Calculated properties

## MnAl2Te4 (I-4), at 300 K
r²SCAN+rVV10 results
50% thermal conductivity accumulation frequency at 100 nm grain size: 40 cm^-1
90% thermal conductivity accumulation frequency at 100 nm grain size: 81 cm^-1

## double perovskite Sr2CrNbO6
r²SCAN+U results
remark: has imaginary modes
wavenumber of the most imaginary phonon mode: -89 cm^-1
maximum phonon frequency: 852 cm^-1